Calculations on a single interstitial Sc atom in a-Si₃N₄ (charge +2, Fermi level at mid-gap, mean over cells' lowest sites) with HSE06 on r2SCAN geometries (remark: not checked against measurements; a learned potential made the glass; the guest binds to a flaw of the glass in some cells; an electronic state is unsure; the glass settled further in some cells) yield an E_sol (ref. free Sc atom) of -4.81 eV.

With ωB97M-V//ωB97X-D3(BJ), we obtain for electron-impact cracking of YCl₃(NH₃) gas to YCl₂(NH₃)⁺ + Cl + 2e⁻ (remark: not checked against measurements) a thermochemical onset at 0 K of 11.28 eV.

Calculations on an O atom (bonded to 1 In, 1 Ga and 2 Zn; 2.79 Å from the defect) at interstitial H (charge -1; as H on metal; nearest metals Zn at 1.7 Å, Zn at 1.7 Å, Zn at 2.4 Å, Zn at 2.5 Å and Zn at 3.0 Å) in a-InGaZnO₄ model prepared by cooling at 270 K/ps with HSE06 on r2SCAN geometries (remark: such values missed their lab check; a learned potential made the glass; usually not the lowest form at this charge) yield a ¹⁷O quadrupole coupling C_Q (eQV_zz/h) of 2.31 MHz.

Calculations on the cell's unreacted Ge-H bonds (5, held in place) around the step Ge-H* + MoO2Cl2 → Ge-MoO2Cl* + HCl on H–Ge(100)(2×1) with one Ge–H bond per dimer atom (1.3 nm² cell) with PBEsol Born charges (remark: not checked against measurements; rough, from few k-points) yield a total IR int. of their str. modes (before step, out-of-plane E-field) of 127 km/mol.

Calculations on β-Si₃N₄(0001) (6.0 NH₂/nm², 6.0 NH/nm²) after F substitution of 4.0 NH₂/nm² (1.50 nm² cell) with HSE06//r2SCAN+rVV10 yield an E_vac(modified) − E_vac(unmodified), each relative to the potential deep in the slab of 1.27 eV.

With transition-state theory on HSE06-D3(BJ)//r2SCAN+rVV10, we obtain for the reaction O-H* + Hf(NO3)4 → O-Hf(NO3)3* + HNO3 at a full inhibitor layer of (dimethylamino)trimethylsilane (bound by SiMe3(NMe2) + H* → SiC3H9* + C2H7N; 2.8 per nm²), less one molecule per cell, on amorphous SiO₂ with 4.1×10¹⁴ OH/cm² (1.45 nm² cell, gas at 10 Pa) (remark: not checked against measurements; one patch of a glass that a learned potential made; the slab has a lower form; with estimated vibrations) an Arrhenius activation energy for reaction from the adsorbed state (250 °C) of 0.35 eV, a log10 k_fwd (k_fwd in s⁻¹, adsorbed reactant) at 250 °C of 9.7, a decadic logarithm of the reverse reaction rate constant, k in s⁻¹, at 250 °C of 12.3, an Arrhenius activation energy of the gaseous product's desorption step, 250 °C of 0.62 eV, a log10 k_des (k_des in s⁻¹) for the gaseous product at 250 °C of 12.0 and a log10 of the reactive sticking coefficient at 250 °C of -3.3.

With PBEsol, we obtain for chlorine diffusion in the Mo lattice (remark: the same calculation in r2SCAN missed its lab check) an activation enthalpy of diffusion, including any defect formation enthalpy of 3.16 eV.

Calculations on the reaction N(surface) + 3/2 Cl2(g) → 3 Cl(surface) + 1/2 N2(g) on initially bare GaN(10-10), after replacing 1.0 N per nm² by 3 Cl each (0.99 nm² cell) with rev-vdW-DF2//r2SCAN+rVV10 (remark: not checked against measurements) yield a coverage-averaged reaction energy, 0 → this coverage of -5.90 eV.

Calculations on the dissociation of adsorbed TiCl₃ into adsorbed TiCl₂ and Cl on the N/Ti-terminated TiN(100) surface with rev-vdW-DF2 (remark: this method missed its lab check) yield a forward barrier E_a,fwd, referenced to the adsorbed reactant of 0.90 eV.

With rev-vdW-DF2, we obtain for the reaction Al(EtCp)(CH3)* → Al(CH3)* + (EtCp)* on Al/Ir-terminated IrAl(110) a d(Al–C) at the transition state for the bond being cleaved of 2.48 angstrom, a TS imaginary mode frequency with a frozen slab (absolute value) of 127 cm⁻¹, a net Bader charge of the adsorbate at the transition state of 0.67 e and a ZPVE correction to the forward barrier height of -0.03 eV.

Calculations on SrHfO₃ perovskite with 2 Nb on Hf sites and 1 strontium vacancy per 8 f.u. (lowest arrangement found, stress-free, space group P1, pseudocubic axes a ≤ b ≤ c, single domain at 0 K and fixed strain) with r2SCAN+rVV10 with PBEsol's Born charges and ε∞ (remark: not checked against measurements; the cell is polar, so this may be a frozen ferroelectric's response) yield a large-signal ε_r (E ∥ b, ±1 MV/cm) of 42.6, an induced dipole moment per unit volume along b at 1 MV/cm (dielectrically stiffer sense) of 3.67 μC/cm2, a b-axis energy storage density (ESD) at 1 MV/cm in the stiffer sense of 1.83 J/cm³, a field-induced polarization at 1 MV/cm along b in the softer sense of 3.70 μC/cm2 and a b-axis energy storage density (ESD) at 1 MV/cm in the softer sense of 1.84 J/cm³.

Calculations on electron-impact cracking of CoCl₂Br gas to CoCl₂⁺ + Br + 2e⁻ with CCSD(T)//ωB97X-D3(BJ) (remark: not checked against measurements; some of this molecule's thresholds have a large triples correction) yield a thermochemical onset at 0 K of 11.89 eV.